Simulation summary

formula; functional; remark; closest W separation at the diffusion saddle point (lowest-barrier hop) [Å]; adatom z coordinate at the saddle point of the easiest hop, with the clean surface's topmost atom at z = 0 [Å]; net Bader charge at the saddle point of the lowest-energy hopping path [e]; magnitude of the adatom's Hirshfeld magnetic moment (spin only) at the easiest hop's transition state [μ_B]
single Ru adatom on W(110) with Pt in a quarter of its top layer; r2SCAN+rVV10; the added element's arrangement is assumed; 2.26; 1.86; -0.23; 1.14